Computed values

| crystal | case | functional | remark | IP [eV] |
|---|---|---|---|---|
| NbSeI2 | isolated sheet, -1.2% biaxial strain in its plane | DFT (PBE) | - | 5.20 |
| GeSb2Se4 | isolated sheet | r2SCAN meta-GGA | doubtful | 4.95 |
| InGe2SbS5 | isolated sheet, +2.4% biaxial strain in its plane | HSE06@PBE | doubtful | 5.99 |
| MoSSe | isolated sheet, +2% biaxial strain in its plane | DFT (PBE) | doubtful | 5.91 |
| GeSSe | isolated sheet, +4% biaxial strain in its plane | WC | doubtful | 6.76 |
| Sb2SeTe2 | isolated sheet, +1.5% biaxial strain in its plane | DFT (PBEsol) | doubtful | 5.03 |
| Cd2SSe | isolated sheet | WC | doubtful | 4.91 |
| GaSe | sheet | r²SCAN+rVV10 | - | 6.14 |
| In5GaSe6 | sheet | DFT-LDA | doubtful | 6.12 |
| PtPdSe2S2 | sheet, +1.6% biaxial strain in its plane | DFT (PBE) | - | 5.43 |
| SnSb2Te4 | isolated sheet, -1% biaxial strain in its plane | rSCAN | - | 4.76 |
| GeTe | sheet | HSE06@PBE | - | 4.37 |
| GeTaVS6 | isolated sheet, +6% uniaxial strain in its plane, at right angles to a shortest lattice vector, other dimensions held | DFT (PBE) | - | 5.80 |
| ZrS2 | isolated sheet, -1.5% uniaxial strain along a shortest lattice vector | HSE06 hybrid DFT | - | 6.85 |
| GaTe | isolated sheet, +1.5% biaxial strain in its plane | HSE06@PBE | - | 5.60 |
| In2TeSe | isolated sheet, +1% uniaxial strain in its plane, at right angles to a shortest lattice vector | DFT (PBEsol) | doubtful | 5.33 |
| SnO | sheet | r2SCAN meta-GGA | - | 5.69 |
| Zr2Se3Te | sheet | DFT (PBE) | - | 5.66 |
| HfNBr | isolated sheet | DFT-LDA | - | 6.32 |
| PbCl2 | isolated sheet | DFT (PBE) | - | 7.36 |
| Zr2SSe3 | isolated sheet | MS2 | doubtful | 5.87 |
| Hf2Zr2S3Se5 | sheet | r2SCAN meta-GGA | - | 6.02 |
| SnS2 | isolated sheet | DFT-LDA | - | 6.91 |
| InScS3 | sheet | DFT (PBEsol) | - | 6.54 |